Calculated properties

CsVTe3 (C2221) by PET-OMat-S (machine-learned potential) -> volume 37.2 Å³/atom
Fe$_{4}$Ir (I4/m), +1% strain applied along the [110] axis by PBEsol+DMFT -> largest lasting moment of a d shell in the paramagnet 2.209 μB, largest instantaneous moment of a d shell 2.582 μB
Ti2GeN (R-3m) by SevenNet-0 (machine-learned potential) -> bulk modulus 159 GPa
Sc2EuO4I (P4/mmm, tetragonal) by HSE06 -> formation energy -3.03 eV/atom
BAl3N3P (Amm2) by PBEsol -> density 3.078 g/cm³, mean distance to the nearest neighbour 1.803 Å, lattice constant a 3.144 Å, lattice constant b 6.299 Å, lattice constant c 8.976 Å, mean distance from the B site to its 4 nearest neighbours 1.793 Å
ordered Ga$_{2}$S$_{2}$Te$_{0.5}$Se$_{0.5}$ (Imm2) by LDA -> formation energy -0.64 eV/atom
CsLiSnCl$_{6}$ (P312) by PBEsol -> shear modulus (Hill average) 5.87 GPa, Young's modulus (Hill average) 15.41 GPa, elastic constant C11 23.39 GPa, elastic constant C12 9.61 GPa, elastic constant C13 9.16 GPa, elastic constant C33 20.22 GPa
YCu$_{2}$Ge$_{2}$ (I4/mmm) by PBEsol -> calculated band gap 0.00 eV
AuGaSSe (Cm) by optB86b-vdW -> density of states within about 0.2 eV of the Fermi level 0.245 states/eV per atom
BaMgGa$_{3}$ (I$\bar{4}$m2) by PBEsol (remark: without LO-TO splitting) -> highest zone-center phonon frequency 234 cm-1
Ga$_{2}$AlNSb$_{2}$ (Imm2) by PBEsol -> volume 21.0 Å³/atom
ZrGe4SiN8 (R3m) by PET-OMat-S (machine-learned potential) (remark: without LO-TO splitting) -> highest zone-center phonon frequency 854 cm-1